First-principles data

We ran r2SCAN+rVV10 on KAlSb4 (Pnma) and found that its bulk modulus B_0 is 26 GPa. When BaZn2Ge2 (I4/mmm) is calculated with r2SCAN, the bulk modulus B_0 is 59 GPa.